Computed values

At the DD-PBE0 on HSE06 geometries level, a vacancy of Al in θ-Al2O3 [C2/m] (charge +1, spin 1, on the Al site with 4 O at a mean 1.77 Å, about C1 symmetry, nucleus: Al with 6 O at 1.84 to 2.00 Å, 1.89 Å from the atom with the most spin, mean of 2 alike) (remark: the state is in doubt) shows an aluminum-27 nuclear quadrupole coupling eQV_zz/h of 3.61 MHz and a net spin within the atom's Voronoi cell of -0.005 electrons.

At the HSE06 level, a vacancy of Al in wurtzite AlN [P63mc] (charge -1, spin 1, about Cs symmetry, nucleus: Al with 4 N at 1.87 to 1.89 Å, 1.87 Å from the atom with the most spin, mean of 2 alike) shows an aluminum-27 nuclear quadrupole coupling eQV_zz/h of -3.73 MHz, a quadrupolar asymmetry parameter ηQ of 0.60, a net spin within the atom's Voronoi cell of 0.000 electrons, a site-projected net spin of s character (PAW sphere) of -0.003 electrons, an atomic p spin population ρp (PAW sphere) of -0.005 electrons and an integrated d spin density inside the atomic PAW sphere of 0.004 electrons.

At the r²SCAN on HSE06 geometries level, Al on Si's site next to interstitial H in beta-Si3N4 [P63/m] (charge -1, spin 1/2, about Cs symmetry, nucleus: Al with 4 N at 1.83 to 1.84 Å, part of the defect, 2.59 Å from the atom with the most spin) (remark: this charge is never the stable one) shows an aluminum-27 nuclear quadrupole coupling eQV_zz/h of 2.60 MHz and a net spin within the atom's Voronoi cell of -0.002 electrons.

According to DD-PBE0 on HSE06 geometries, substitutional Al on the Zr site in HfO4Zr [Pc] (polar orthorhombic phase, Hf and Zr in alternate (001) planes, charge +1, spin 1, about C1 symmetry, nucleus: Al with 6 O at 1.90 to 2.03 Å, part of the defect, 1.95 Å from the atom with the most spin) (remark: a lower, rearranged state exists) has an aluminum-27 nuclear quadrupole coupling eQV_zz/h of 6.25 MHz and a net spin within the atom's Voronoi cell of -0.015 electrons.